DFT results

When H at a regular Si–Si bond near the interface of SiO₂ on relaxed (unstrained) Si₀.₅Ge₀.₅(001) (0.7 Å deep in Si₀.₅Ge₀.₅, measured from interface 2) is calculated with HSE (remark: one site in one model; a metastable level; this method missed its lab check), the E(+1/0) − E_V, with E_V of Si₀.₅Ge₀.₅ is 0.56 eV.